Calculated properties

## PI3 in R-3, -1.5% uniaxial strain along [1-100]
r2SCAN+D3(BJ) results
length of lattice vector c: 21.76 Å
mass density: 4.348 g cm⁻³
⟨d<sub>NN</sub>⟩: 2.488 Å
shortest center-to-vertex distance in the P coordination polyhedron: 2.487 Å
distance from phosphorus to the furthest atom in its first coordination sphere: 2.491 Å
experimental value: unstrained PI3 (hexagonal, P63): density 4.18 g/cm³ (X-ray density)

## BiYO<sub>2</sub>Te in I4mm, under uniaxial strain of +1.6% in the [100] direction
PBE+D3(BJ) results
length of lattice vector c: 12.41 Å
mass density: 7.794 g cm⁻³
⟨d<sub>NN</sub>⟩: 2.496 Å
shortest center-to-vertex distance in the Te coordination polyhedron: 3.384 Å
distance from tellurium to the furthest atom in its first coordination sphere: 4.309 Å
average transverse strain: -0.435 %

## tetragonal zirconium oxide
DFT (PBEsol) results
remark: doubtful
length of lattice vector c: 5.177 Å
experimental value: a = 3.64, c = 5.27 Å (tetragonal)

## KLaTi<sub>2</sub>O<sub>6</sub> in P4/mmm, under uniaxial strain of -1.5% in the [100] direction
DFT-LDA results
length of lattice vector c: 7.784 Å
mass density: 5.386 g cm⁻³
⟨d<sub>NN</sub>⟩: 2.068 Å
shortest center-to-vertex distance in the K coordination polyhedron: 2.706 Å
distance from potassium to the furthest atom in its first coordination sphere: 2.858 Å
average transverse strain: 0.365 %

## Sr2HfMnO6 in P4/mmm, +4.5% uniaxial strain along [100]
DFT (PBEsol) results
remark: not the ground state
length of lattice vector c: 7.735 Å
mass density: 6.569 g cm⁻³
⟨d<sub>NN</sub>⟩: 2.092 Å
shortest center-to-vertex distance in the O coordination polyhedron: 1.821 Å
distance from oxygen to the furthest atom in its first coordination sphere: 2.084 Å
average transverse strain: -0.776 %

## 2H-ScCuO<sub>2</sub> in P6<sub>3</sub>/mmc, -2.4% (10-10) biaxial strain
DFT (PBEsol) results
length of lattice vector c: 11.01 Å
mass density: 4.786 g cm⁻³
⟨d<sub>NN</sub>⟩: 1.854 Å
shortest center-to-vertex distance in the O coordination polyhedron: 1.780 Å
distance from oxygen to the furthest atom in its first coordination sphere: 1.780 Å
strain perpendicular to the (10-10) plane: 2.087 %
experimental value: unstrained ScCuO2 (delafossite, 2H, P63/mmc): a = 3.223, c = 11.413 Å

## GaAl4P2Sb3 in R3m, -2.25% biaxial strain in the (10-10) plane
DFT (PBEsol) results
length of lattice vector c: 49.87 Å
mass density: 4.070 g cm⁻³
⟨d<sub>NN</sub>⟩: 2.470 Å
shortest center-to-vertex distance in the P coordination polyhedron: 2.344 Å
distance from phosphorus to the furthest atom in its first coordination sphere: 2.492 Å
strain perpendicular to the (10-10) plane: 1.639 %

## Al5P2As3 in I-4m2, -1% uniaxial strain along [100]
DFT (PBEsol) results
length of lattice vector c: 28.10 Å
mass density: 3.213 g cm⁻³
⟨d<sub>NN</sub>⟩: 2.406 Å
shortest center-to-vertex distance in the P coordination polyhedron: 2.381 Å
distance from phosphorus to the furthest atom in its first coordination sphere: 2.389 Å
average transverse strain: 0.260 %

## CdInAlO<sub>4</sub> in R3m, +0.8% (11-20) biaxial strain
DFT (PBEsol) results
length of lattice vector c: 27.21 Å
mass density: 6.105 g cm⁻³
⟨d<sub>NN</sub>⟩: 2.003 Å
shortest center-to-vertex distance in the O coordination polyhedron: 1.854 Å
distance from oxygen to the furthest atom in its first coordination sphere: 2.228 Å
strain perpendicular to the (11-20) plane: -0.881 %

## lead hafnium niobium oxide Pb₂HfNbO₆ in P4/mmm, -1% uniaxial strain along [100]
DFT-LDA results
length of lattice vector c: 8.119 Å
mass density: 9.858 g cm⁻³
⟨d<sub>NN</sub>⟩: 2.172 Å
shortest center-to-vertex distance in the Hf coordination polyhedron: 2.001 Å
distance from hafnium to the furthest atom in its first coordination sphere: 2.060 Å
average transverse strain: 0.234 %

## Li6PAs in P-6m2, +3% biaxial strain in the (10-10) plane
DFT (PBE) results
length of lattice vector c: 7.933 Å
mass density: 1.874 g cm⁻³
⟨d<sub>NN</sub>⟩: 2.543 Å
shortest center-to-vertex distance in the As coordination polyhedron: 2.490 Å
distance from arsenic to the furthest atom in its first coordination sphere: 2.891 Å
strain perpendicular to the (10-10) plane: -0.763 %

## boron nitride (BN) in P6<sub>3</sub>/mmc, +2.4% (0001) biaxial strain
rVV10 results
remark: doubtful
length of lattice vector c: 6.715 Å
experimental value: unstrained BN (hexagonal (h-BN), P63/mmc): a = 2.5, c = 6.66 Å